Calculated properties

According to PBEsol, Rh2Tc (space group P63/mmc, no. 194) has a phonon-limited resistivity at 300 K of 10.3 μΩ cm.
At the r2SCAN+rVV10 level, AuPd2K3H7 (space group Pmmm, no. 47) shows an energy above competing phases of 56 meV/atom and a states at Fermi level of 0.10 per eV per atom.
According to r2SCAN+rVV10, GaSeCl (space group Pnnm, no. 58) has a hole mass in the heaviest direction of 3.67 mₑ, a holes' distance to the next band at their edge of 0.02 eV, an electrons' least distance to the next band, among the states near their edge of 0.37 eV, a holes' least distance to the next band, among the states near their edge of 0.00 eV, a distance from the electrons' edge to the other spin's of 0.00 eV and a distance from the holes' edge to the other spin's of 0.00 eV.
According to r2SCAN, Au2ScSi2 (space group I4/mmm, no. 139) has a volume of 17.6 Å³ per atom.
According to r2SCAN, Li2TiP2 (space group P-3m1) has a highest vibration at Γ, without the longitudinal shift of 454 cm⁻¹, a lowest optical vibration of 204 cm⁻¹ and a root-mean-square frequency of the vibrations of 307 cm⁻¹.
According to anisotropic Eliashberg theory in r2SCAN, Rh8MgY2Li (space group P-4m2, no. 115) has a superconducting temperature by anisotropic Eliashberg theory in r2SCAN of 8.1 K.
According to PBEsol, Ni2La2Br (space group Ama2, no. 40) has a volume of 23.6 Å³ per atom.
At the PBEsol level, Ni3CdSnS2 (space group R-3m) shows a magnetic moment of 0.00 μB per atom.